Calculated properties

With HISS, we obtain for Mo1 Pd1 V1 W1 (No. 99) (P4mm atomic arrangement with 29% mixed pairs) a theoretical band gap of 0.0 eV.
With BEEF-vdW, we obtain for Ta2Ag2C (R-3m) a formation energy of -0.2 eV/atom.
Calculations on Fe2 Pd7 (No. 162) with DFT-PBEsol yield a volume of 14 Å³/atom.
With DFT-PBEsol, we obtain for As2 O6 Ra1 (No. 162) (uniaxial strain ∥ [1-100]: +2.4%, transverse dimensions constant) an energy relative to the unstrained cell of 5.402 meV/atom and a uniaxial stress, positive in tension of 5.453 GPa.